DFT results

Task: estimate the RPBE on r2SCAN geometries result for interstitial Ga in TaN [P-62m] (remark: not checked against measurements; may not be converged with the cell's size; it pushes an atom of N off its site).
Answer: solution energy (against bulk Ga) 7.62 eV

Task: estimate the rev-vdW-DF2 on r2SCAN+rVV10 geometries result for one N2 molecule in amorphous hydrogenated silicon-rich nitride (SiN:H) with 13 atomic percent hydrogen (simulation cell Si$_{52}$N$_{56}$H$_{16}$) (lowest-energy site in one cell, centered 2.36 Å from the nearest atom of the pristine glass, shortest contact N–H 2.46 Å) (remark: not checked against measurements; the glass is a bond-switching model; for the intact gas, which may also react with the glass).
Answer: solution energy (from the free gas, negative if bound) -0.14 eV

Q: What does RPBE on r2SCAN geometries give for substitutional Nb on the Rh site in RhSi [Pnma] (remark: not checked against measurements; may not be converged with the cell's size)?
A: The solution energy (against bulk Nb and bulk Rh) is 1.79 eV.

Q: What does r²SCAN give for a Mn interstitial defect in Mo$_3$Si [Pm-3n] (remark: not checked against measurements)?
A: The solution energy (against bulk Mn) is 5.51 eV.

Task: estimate the r²SCAN result for substitutional Sb on the Ta site in Ta$_2$N [P-31m] (chemical potentials bounded by the elemental phases or spontaneous vacancy formation, competing compounds not considered) (remark: not checked against measurements).
Answer: solution energy (Ta-rich, Sb from bulk Sb) 4.59 eV and solution energy (N-rich, Sb from bulk Sb) 3.05 eV

Task: estimate the PBEsol on r2SCAN geometries result for a Ga interstitial defect in TiSi$_2$ [Cmcm] (remark: not checked against measurements; it pushes an atom of Si off its site).
Answer: solution energy (against bulk Ga) 4.32 eV

Q: What does r2SCAN+rVV10 on rescaled r2SCAN geometries give for the bound F–vacancy pair, with the vacancy on the N site, in TaTiN$_2$ [I4$_1$/amd] (F next to 3 Ta, 3 Ti and 12 N, vacancy formation included, F from F$_2$ gas, removed N referenced to the pure element) (remark: not checked against measurements; the real crystal is probably full of vacancies, unlike this ideal one)?
A: The solution energy (without zero-point energy) is -0.24 eV and the solution energy (with zero-point energy from r2SCAN) is -0.24 eV.

Task: estimate the PBEsol on r2SCAN geometries result for substitutional Pt on the B site in ZrB$_2$ [P6/mmm] (chemical potentials bounded by the elemental phases or spontaneous vacancy formation, competing compounds not considered) (remark: not checked against measurements; may not be converged with the cell's size).
Answer: solution energy (Zr-rich, Pt from bulk Pt) 2.15 eV and solution energy (B-rich, Pt from bulk Pt) 3.77 eV

Q: What does PBEsol on r2SCAN geometries give for Be on N's site in TiAlN2 [I41/amd] (an ordered alloy) (remark: not checked against measurements)?
A: The solution energy (against bulk Be and N2) is 6.89 eV.

Q: What does r²SCAN give for iridium interstitial in amorphous La$_2$Hf$_2$O$_7$ (in the 0 charge state, mean over the most stable site of each cell) (remark: not checked against measurements; a learned potential made the glass)?
A: The solution energy (against bulk Ir) is 3.11 eV and the solution energy (against a free Ir atom) is -3.99 eV.

Task: estimate the r²SCAN result for interstitial Cd in MoN [Pnma] (remark: not checked against measurements; the perfect host can distort, which makes this less sure; it pushes an atom of Mo off its site).
Answer: solution energy (against bulk Cd) 10.80 eV

Q: What does PBEsol on r2SCAN geometries give for substitutional K on the Si site in WSi$_2$ [I4/mmm] (chemical potentials bounded by the elemental phases or spontaneous vacancy formation, competing compounds not considered) (remark: not checked against measurements; may not be converged with the cell's size)?
A: The solution energy (W-rich, K from bulk K) is 6.28 eV and the solution energy (Si-rich, K from bulk K) is 6.95 eV.